First-principles data

At the r²SCAN level, orthorhombic SrNi4ZnP3 (Cmcm) shows an enthalpy of formation of -0.64 eV/atom.
At the r2SCAN+rVV10 level, VSbF8 (C2/m) shows a maximum on-site magnetic moment of 1.42 Bohr magnetons, a magnetization of 0.00 T and an energy of the lowest non-ferromagnetic order relative to the ferromagnetic state of -1 meV per magnetic atom.
According to r²SCAN, monoclinic ScPS4 (scandium thiophosphate) (P21/c) has a calculated density of 2.15 g/cm³, a signed distance to the hull of all other phases (positive above) of 13 meV per atom and a cohesive energy Ec of 4.28 eV/atom.
According to r²SCAN, monoclinic YMn2GaZr2N6 (Cm) has a largest altermagnetic band splitting of 0.24 eV, an average altermagnetic spin splitting of 0.045 eV and an energy of the lowest non-altermagnetic order relative to the lowest altermagnetic order of 13.7 meV per magnetic atom.
According to r²SCAN, Cu3ZnO4 (Pm) has a net magnetic moment μ of 0.00 μB per atom.
At the r2SCAN+rVV10 level, LiBrF4 (P4/nmm) shows an atomic volume of 15.3 Å3/atom.
At the r2SCAN+rVV10 level, Si2Bi2Se (P-1) shows a net magnetic moment μ of 0.00 μB per atom.
At the r2SCAN+rVV10 level, Cu2HfRuS5 (Pmn21) (remark: the magnetic order is undecided) shows a maximum on-site magnetic moment of 0.05 Bohr magnetons, a magnetization of 0.00 T, an absolute value of the spin polarization at EF of 12 % and an energy of the lowest non-ferromagnetic order relative to the ferromagnetic state of 1 meV per magnetic atom.
At the diffusion Monte Carlo on cohesion (with LDA's fixed nodes) level, monoclinic Mg2ZrB4O10 (Pc) shows a DMC atomization energy per atom of 6.47 eV/atom.
According to r²SCAN, Li13Ti15C135 (Cmmm) has an enthalpy of formation of -0.17 eV/atom.
According to r²SCAN, orthorhombic CoPtSi (Pnma) has a K0 of 230 GPa.
According to r2SCAN+U, monoclinic Ni2WO6 (C2/c) (remark: the magnetic order is undecided) has a maximum on-site magnetic moment of 1.78 Bohr magnetons, a magnetization of 0.00 T, an absolute value of the spin polarization at EF of 0.00 % and an energy of the lowest non-ferromagnetic order relative to the ferromagnetic state of 0.0 meV per magnetic atom.
According to r2SCAN+rVV10, a (11-23)-oriented rhombohedral RbLiHfTeO6 surface (R3) has a surface formation energy of 1.22 J m⁻².
At the r²SCAN level, cubic TiVN2 (Fd-3m) shows a calculated density of 5.67 g/cm³, a signed distance to the hull of all other phases (positive above) of 36 meV per atom, a cohesive energy Ec of 6.35 eV/atom and a total DOS at the Fermi energy of 0.27 per eV per atom.
At the r2SCAN+rVV10 level, rhombohedral Al2Te2S (R-3m) shows an enthalpy of formation of -0.54 eV/atom.
According to r²SCAN, hexagonal MgPo (magnesium polonide) (P63mc) has a net magnetic moment μ of 0.00 μB per atom.
According to r2SCAN+rVV10, a (11-22)-oriented hexagonal SrCaAu2As2 surface (P-6m2) has a surface formation energy of 1.01 J m⁻².
According to r2SCAN+rVV10, triclinic B2TeS2 (P1) has a calculated density of 3.69 g/cm³, a signed distance to the hull of all other phases (positive above) of 21 meV per atom and a cohesive energy Ec of 4.62 eV/atom.
According to r2SCAN+rVV10, MgInGaSe4 (I-4) has an enthalpy of formation of -0.91 eV/atom.
At the SCAN level, B26C (P-42m) shows an enthalpy of formation of 0.16 eV/atom.
At the GGA-PBEsol level, hexagonal ThMg2CrC2N2 (P63/mmc) shows a maximum on-site magnetic moment of 1.15 Bohr magnetons, a magnetization of 0.00 T, an absolute value of the spin polarization at EF of 0.00 % and an energy of the lowest non-ferromagnetic order relative to the ferromagnetic state of -91 meV per magnetic atom.
At the r2SCAN+rVV10 level, monoclinic AgAsSe3 (P21/c) (without spin polarization) shows an atomic volume of 26.1 Å3/atom.
At the r²SCAN level, Lu2NiIn2Sn4 (Cmmm) shows a calculated density of 8.84 g/cm³, a signed distance to the hull of all other phases (positive above) of 20 meV per atom, a cohesive energy Ec of 3.85 eV/atom and a total DOS at the Fermi energy of 0.41 per eV per atom.
According to r2SCAN+rVV10, NdAlBi2 (P-1) has a calculated density of 8.72 g/cm³ and a total DOS at the Fermi energy of 0.352 per eV per atom.
At the r²SCAN level, Mn3Ga2 (I4/mmm) shows an enthalpy of formation of -0.18 eV/atom.
At the derived from the RPA on the spins' coupling (on r2SCAN+U's orbitals) level, tetragonal Mn4SiTe2 (I4/mmm) shows an EFM − E_AFM for the lowest antiparallel configuration (RPA) of 455 meV per magnetic atom.
At the r²SCAN level, tetragonal Ti3Fe4Ge (P4/mmm) shows a modulus of rigidity of 137 GPa and a Young's modulus (Y) of 339 GPa.
According to r²SCAN, ErMo3 (P21/m) has a calculated density of 9.92 g/cm³ and a total DOS at the Fermi energy of 0.71 per eV per atom.
At the r2SCAN+U+rVV10 level, tetragonal CrSn2O6 (P-421m) shows an atomic volume of 11.2 Å3/atom.
According to r2SCAN+rVV10, monoclinic CoTa2S6 (P21/m) has a maximum on-site magnetic moment of 0.31 Bohr magnetons, a magnetization of 0.00 T and an energy of the lowest non-ferromagnetic order relative to the ferromagnetic state of -32 meV per magnetic atom.
At the r²SCAN level, monoclinic Zr2SbO6 (Cc) shows an enthalpy of formation of -2.96 eV/atom.
At the r²SCAN level, orthorhombic Ca(BrO3)2 (Fdd2) shows a calculated band-gap energy of 4.79 eV.